DFT results

Compound	Space group	Case	Functional	Remark	Result
amorphous In-Ga-Zn-O (In:Ga:Zn = 3:1:1)	-	In atom (neighbours O at 2.11, 2.13, 2.14, 2.17 and 2.30 Å; nearest metal In at 3.19 Å; 4.36 Å from the defect) at an O vacancy (charge +1; the missing O was bonded to 2 In and 1 Ga; nearest metals In at 1.7 Å, Ga at 2.0 Å, In at 2.3 Å, In at 3.0 Å and In at 3.4 Å)	LAK on r2SCAN geometries	not checked against measurements; a learned potential made the glass; it may ionize in a larger cell; the isotropic part lacks core polarization; this form is never the stable one in HSE06	¹¹⁵In isotropic hyperfine coupling constant 87.0 MHz; principal hyperfine parameter A_ii of ¹¹⁵In (smallest in magnitude) 84.0 MHz; intermediate-magnitude principal value of the ¹¹⁵In hyperfine tensor 85.0 MHz; ¹¹⁵In hyperfine coupling tensor principal component (largest in magnitude) 91.0 MHz
low-density amorphous InGaZnO4 (5.24 g/cm³)	-	O atom (bonded to 2 In and 1 Zn; 3.30 Å from the defect) at an O vacancy (charge 0; the missing O was bonded to 3 In and 1 Zn; nearest metals In at 1.5 Å, In at 2.0 Å, Zn at 2.8 Å, In at 2.8 Å and In at 3.3 Å)	LAK on r2SCAN geometries	such values missed their lab check; a learned potential made the glass	¹⁷O C_Q 4.04 MHz
α-cristobalite SiO2(101) with a surface Si-H density of 4.9 nm⁻²	-	reaction Si-H* + MoOCl4 → Si-Cl* + MoHOCl3, 1.63 nm² cell	optB88-vdW//r2SCAN+rVV10	not checked against measurements	adsorbed-product state energy with respect to the isolated reactants -0.65 eV; ΔE, separated reactants → separated products -0.24 eV; product desorption energy 0.41 eV
the gas-phase reaction PtO → Pt + O	-	-	a collision-limit estimate on ωB97M(2)//PBE0-D3(BJ) with Lindemann falloff	not checked against measurements; spin-orbit coupling is treated only roughly; a ground state's spin is unsure	upper-limit log10 k (k in s⁻¹) at 300 °C with 100 Pa of N2 as bath gas -25.6
bare Ru(0001)	-	reaction [C2H5O]* + Ru(EtCp)2 → EtCp* + [C2H5O]Ru(EtCp) (Ru(EtCp)2 = bis(ethylcyclopentadienyl)ruthenium) at a full inhibitor layer of ethanol (bound by EtOH → C2H5O* + ½ H2; 5.7 per nm²), less one molecule per cell,, 1.57 nm² cell, gas at 10 Pa	transition-state theory on optB88-vdW//r2SCAN+rVV10	not checked against measurements; from a constrained structure, not a true saddle; with estimated vibrations	base-10 logarithm of the unimolecular rate constant from the adsorbed state in s⁻¹ at 250 °C -13.8
bare Cu(111) surface	-	Mo atom (in ClMoO2; bonded to 2 O and Cl, and to Cu of the surface) of the adsorbed product of the step MoO2Cl2 → MoO2Cl* + Cl*, coverage 1.14 per nm²	RPBE ΔSCF on r2SCAN+rVV10 geometries	its lab check passed, but had no case like this; its calibration, in a metal, may not carry over; the product may have lower forms; less sure for a transition metal in a compound	Mo 3d5/2 core-level binding energy relative to E_F (calibrated against one experimental peak) 229.39 eV
4H-polytype SiC, (000-1) surface with bilayer steps, remaining dangling bonds terminated by H	-	reaction SiCl3CH3(g) → SiCl2CH3* + Cl* (dissociative adsorption) at two neighbouring atoms of a step's edge (bare Si and bare Si), 2.62 nm² cell	transition-state theory on HSE06-D3(BJ)//r2SCAN+rVV10	r2SCAN+rVV10 missed its lab check on barriers; a barrierless path may exist; a higher saddle may lie on the way; a spin crossing wasn't calculated; a structure isn't fully relaxed	base-10 logarithm of the rate constant (s⁻¹) at 1100 °C, with the adsorbed state as the initial state 11.4; base-10 logarithm of the rate constant (s⁻¹) at 1350 °C, with the adsorbed state as the initial state 11.6; base-10 logarithm of the rate constant (s⁻¹) at 1600 °C, with the adsorbed state as the initial state 11.7
β-Ga2O3	-	La incorporated on the Ga sublattice (LaGa), octahedral Ga site, neutral, 1e20 defects/cm³, averaged over directions	r2SCAN + T-matrix and Boltzmann transport	this method missed its lab check	κ_L (300 K, defect mass perturbation only) 17.2 W/m·K; κ_L (300 K, defect IFC perturbation only) 13.7 W/m·K
amorphous In-Ga-Zn oxide (In:Ga:Zn = 1:1:2)	-	O atom (bonded to 1 In and 2 Ga; 3.42 Å from the defect) at an O vacancy (charge +2; the missing O was bonded to 1 In, 1 Ga and 2 Zn; nearest metals Zn at 2.4 Å, In at 2.4 Å, Zn at 2.6 Å, Ga at 2.8 Å and Ga at 3.6 Å)	r2SCAN meta-GGA	such values missed their lab check; a learned potential made the glass; includes a lasting rearrangement of the glass	¹⁷O C_Q 4.43 MHz; η_Q 0.87
the gas-phase dissociative electron attachment e⁻ + HfMeF → HfF + CH3⁻	-	-	ωB97M-V//ωB97X-D3(BJ)	not checked against measurements; the spin-orbit correction may lower a closed shell slightly too much	thermochemical onset at 0 K 2.86 eV
BF2 adsorbed on Pt(111)	-	-	rev-vdW-DF2	-	shortest adsorbate-to-substrate B–Pt bond distance 2.02 Å; intramolecular F–B bond length of the adsorbed species 1.33 Å
hydroxylated monoclinic HfO2(-111), with 2.3 terminal OH and 2.3 bridging OH per nm²	-	I atom (in HHfI2O; bonded to Hf, and to Hf of the surface; accepting an H bond from O) of the adsorbed product of the step O-HfI3* + H2O → O-HfI2(OH)* + HI (earlier: HfI4 binds at O-H and loses I as HI), coverage 0.76 per nm²	r2SCAN on r2SCAN+rVV10 geometries	the product may have lower forms	ground-state Bader charge of I -0.61 e; Bader charge on core-ionised I, counting the hole's positive charge 0.07 e; extra electrons in the adsorbate's Bader volumes with the core hole relative to the ground state (overestimate of charge transfer) 0.23
AsIn	F-43m	H in an interstitial site at the intrinsic (111) stacking fault, charge +1, relative to its lowest site in the bulk on the polar fault's lower-energy side	PBEsol on rescaled r2SCAN geometries (VASP)	not checked against measurements; uncertain by about 0.005 eV from the potential step across the fault	relative defect energy ΔE at a site neighbouring 1 As, 2.0 Å from the fault mid-plane on the cation-face side -0.040 eV
reactant-side complex (gas-phase ligand exchange, MoF6 + AlH(CH3)2 → MoHF5 + Al(CH3)2F)	-	singlet	PW6B95-D3(BJ)//ωB97X-D3(BJ)	not checked against measurements	relative enthalpy at 298 K (vs. separated reactants) -23.3 kJ/mol
one Ru atom on free-standing pristine monolayer 1T-SnS2	-	-	HSE06+rVV10 on r2SCAN+rVV10 geometries	the same calculation in r2SCAN+rVV10 missed its lab check; may not be converged	E_sheet + E_free atom − E_sheet+atom at the most stable site 4.15 eV; E_TS − E_free atom for penetration through the sheet -2.36 eV
SiHCl3(ads) → SiHCl2(ads) + Cl(ads) on the Mo(321) surface	-	-	r2SCAN+rVV10//rev-vdW-DF2	not checked against measurements	reaction energy at infinite separation of the adsorbed species -3.91 eV